Calculated properties

Calculations on RbTe₂O₆ (Fd-3m) (structure optimized with r2SCAN) with r2SCAN (remark: its Fermi surface is small, so slight doping could change this greatly) yield a mean Fermi velocity of 6.08 ×10⁵ m/s.
With r2SCAN, we obtain for Zr3NiO (Cmcm) (r2SCAN structure, axes a < c < b) a mean Fermi velocity of 3.51 ×10⁵ m/s.
With LAK, we obtain for Heusler InTiCu₂ (Fm-3m) (structure optimized with r2SCAN) a mean Fermi velocity of 5.17 ×10⁵ m/s.
With r2SCAN, we obtain for Ag₂LiGe (Fm-3m) (structure optimized with r2SCAN) a mean Fermi velocity of 10.9 ×10⁵ m/s.